Computed values

formula; space group; system; measured; method; remark; result
PdNiCa; Imma; -; -; r²SCAN+rVV10; doubtful: it includes the strain energy of another functional's geometry; formation energy from the elements -0.4 eV per atom
AlHf2B6; P6/mmm; -; -; r²SCAN; -; V/N 9 Å³ per atom
Mn2OSe; P3m1; at 1 GPa; -; r²SCAN; -; "a-axis lattice constant 3.696 Å; unit cell dimension c 6.300 Å; crystal density 4.564 g cm⁻³; mean NN distance 2.166 Å; Mn-site bond distance averaged over the first neighbor shell 2.144 Å"
WNb2HfO10; P4mm; -; -; HSE; -; calculated minimum direct band gap 3.177 eV
molybdenum(III) fluoride; R-3c; -; ordered moment 3 μB (distorted ReO3 type, for Mo); PBE0; not the ground state; maximum local spin moment 2.030 μ_B
cubic Ti2MgO4; -; uniaxial strain ∥ [001]: +1%; -; GGA-PBEsol; -; frequency of the lowest Γ-point optical mode (negative values denote imaginary frequencies) 168.8 cm-1
SrMgAu2Sn; I-4m2; -; -; SevenNet-0 (machine-learned potential); -; formation energy from the elements -0.7 eV per atom
CoCs2Cl4F2; I4/mmm; -; -; WC; doubtful: it includes the strain energy of another functional's geometry; energy of mixing ΔE_mix (reference states: Cs2CoF6 and Cs2CoCl6, both in space group Fm-3m) 32.90 meV atom⁻¹
AgZnScY; F-43m; -; -; GGA-PBEsol; -; "DOS near EF (about ±0.2 eV) 0.942 states/eV per atom; Fermi-surface average of vF 3.344 10⁵ m/s; direction-averaged Drude plasma frequency 4.271 eV; directionally averaged resistivity–mean free path product 11.59 10⁻¹⁶ Ω m²"
Nb3IrPt2; P4/mmm; -; -; rev-vdW-DF2; -; formation energy from the elements -0.6 eV per atom
KMgBiBr6; P312; -; -; r²SCAN; -; frequency of the lowest Γ-point optical mode (negative values denote imaginary frequencies) 27.40 cm-1
Ta2Ni4Al3Ga3; I4/mmm; -; -; HSE; -; formation energy from the elements -0.5 eV per atom
V2NbZrN4; Pmm2; -; -; r²SCAN; -; "crystal density 7.167 g cm⁻³; mean NN distance 2.116 Å; a-axis lattice constant 2.942 Å; lattice parameter b 5.363 Å; unit cell dimension c 5.023 Å; ⟨d⟩ from the V site to its 6 NNs 2.108 Å"
TaMg3N3; Cmcm; -2% biaxial strain parallel to (100); -; r²SCAN+SOC; -; V/N 13 Å³ per atom
CaZnMo2O8; I-4; -; -; GGA-PBEsol; -; electron band mass 1.17 mₑ
NiSr2BaO4; C2/c; at 7.5 GPa; -; rigid-ion Morse (force field); without LO-TO splitting; maximum zone-center phonon frequency (no LO-TO splitting) 716 cm-1
copper(II) metasilicate; Pmma; uniaxial strain ∥ [010]: +1.5%; -; r²SCAN+D3(BJ); not the ground state; net magnetic moment μ 0.2 μB/atom
Ru2SrO6; P-31m; [1-100], [0001] shear strain component = +0.75%; -; r²SCAN; -; "energy relative to the unstrained structure 0.093 meV atom⁻¹; stress in shear 0.290 GPa"
Ag8BC3; Pm-3m; -; -; r²SCAN+rVV10; doubtful: it includes the strain energy of another functional's geometry; energy of mixing ΔE_mix (reference states: Ag2B and Ag2C, both in space group Fm-3m) -1.433 meV atom⁻¹
Ca2CuB; R3m; -; -; rSCAN; -; V/N 23 Å³ per atom
CdAu2Ce; Fm-3m; -; -; GGA-PBEsol; -; "crystal density 12.65 g cm⁻³; mean NN distance 3.021 Å; a-axis lattice constant 6.976 Å; ⟨d⟩ from the Cd site to its 8 NNs 3.021 Å"
IrNaRb2O6; Fm-3m; -; -; MS0; doubtful; direction-averaged hole mass mh (harmonic mean) 3.186 mₑ
Au2TlNaTe2; P-3m1; -; -; GGA-PBEsol; -; V/N 27 Å³ per atom
In2SrSe4; I422; -; -; GGA-PBEsol; -; K0 31 GPa